Calculated properties

4H-SiC, Be on the Si site neighboring interstitial H (Be_Si–H_i), 4H polytype, charge 0, spin 1/2, on the quasi-cubic site of Si, about C1 symmetry, nucleus: C with 4 Si at 1.89 to 1.92 Å, 3.03 Å from the atom with the most spin by hybrid DFT (HSE06) → smallest-magnitude principal value of the ¹³C hyperfine tensor -1.16 MHz, middle principal component of the carbon-13 HFC tensor (ordered by magnitude) -1.20 MHz, principal ¹³C hyperfine coupling constant of largest magnitude 24.2 MHz, core polarisation term of the ¹³C isotropic HFCC -9.66 MHz